DFT results

| crystal | case | method | remark | result |
|---|---|---|---|---|
| bare Mo(110) | reaction Mo(PhEt)2 → Mo(PhEt)* + PhEt* (Mo(PhEt)2 = bis(ethylbenzene)molybdenum) at a full inhibitor layer of aniline (bound by aniline → C6H6N* + ½ H2; 2.6 per nm²), 1.54 nm² cell | rev-vdW-DF2//r2SCAN+rVV10 | not checked against measurements; from a constrained structure, not a true saddle; its electronic state is in doubt; the inhibitors move aside, over an unknown barrier | reaction barrier from the adsorbed state 6.42 eV |
| free pair of neutral cesium and platinum atoms | zero of energy at infinitely separated atoms, lowest electronic state obtained | scalar-relativistic LDA | not checked against measurements; lacks spin-orbit coupling, which matters here | interaction energy ΔE_int at 1.2 Å 133.2 eV; interaction energy ΔE_int at 1.3 Å 83.61 eV; interaction energy ΔE_int at 1.4 Å 52.09 eV; interaction energy ΔE_int at 1.5 Å 31.79 eV; interaction energy ΔE_int at 1.6 Å 18.60 eV; interaction energy ΔE_int at 1.8 Å 4.543 eV |